Calculated properties

Compound, Symmetry, Case, Theory, Result
gamma-Nb₄N₃, -, "Hf replacing Nb (5-fold site), 1 in 20", r²SCAN+SOC, substitution energy -1.17 eV
Ti2Co2NiSi4, P-3m1, "(11-20) surface, 5.7 Å film", DFT-r2SCAN, density of states within about 0.2 eV of the Fermi level 0.535 states/eV per atom
RuCoSc₂C₄, P4̄m2, -, SevenNet-0 (machine-learned potential), volume 11.0 Å³/atom
Ta3Nb4C2N5, P3m1, "S substituting for N (site 1 of 5), 6.67% S", DFT-r2SCAN, lattice constant a 2.993 Å; lattice constant c 20.25 Å; mean distance from the doped site to its 6 nearest neighbours 2.367 Å; change in volume per atom 2.027 %